First-principles data

Compound  Case  Functional  Remark  Thermodynamic threshold energy at 0 K [eV]
dissociative electron capture by gaseous MoSF2 to give MoSF⁻ and atomic fluorine  -  ωB97M-V//ωB97X-D3(BJ)  not checked against measurements; a ground state's spin is unsure  3.60
gas-phase DI channel e⁻ + BrF4 → 2e⁻ + BrF3⁺ + F  -  CCSD(T)//ωB97X-D3(BJ)  not checked against measurements  13.06
the gas-phase ion-pair formation e⁻ + Ir(acac)(CO) → Ir(CO)⁺ + acac⁻ + e⁻  acac: acetylacetonato  PBE0-D3(BJ)//ωB97X-D3(BJ)  not checked against measurements  9.46
gas-phase DI channel e⁻ + GaCl3(OH2) → 2e⁻ + GaCl2(OH2)⁺ + Cl  -  ωB97M-V//ωB97X-D3(BJ)  not checked against measurements  11.28